At the HSE level, Bi substituting for Sb in Y4SiSb2 (I-42d) (1 in 8) shows a substitution energy of 0.60 eV.
At the HSE level, a silver-for-palladium substitution (site 3 of 3) in Sn3Pd4Sr2As (P-4m2) (1 out of 16) (remark: doubtful: it includes the strain energy of another functional's geometry) shows a substitution energy of 1.22 eV.
At the HSE level, a silicon-for-gallium substitution in GaCd2AgSe4 (Pm) (1 out of 4) (remark: doubtful: it includes the strain energy of another functional's geometry) shows a substitution energy of 1.58 eV.
According to HSE, Sb substituting for S (site 1 of 2) in a sheet of ZrTiSnS6 (1 in 24) (remark: doubtful: it includes the strain energy of another functional's geometry) has a substitution energy of 2.08 eV.